Ag2CuSnTe4 (space group I-42m) by MACE-MPA-0 (machine-learned potential) -> E_f -0.15 eV per atom